Calculated properties

Q: What does r2SCAN meta-GGA give for Sr2CuO2(CO3) (No. 113)?
A: The net magnetic moment μ is 0.00 μB/atom.

Task: estimate the DFT-LDA result for BaHgAl (No. 62).
Answer: cell volume per atom 26.0 Å³ per atom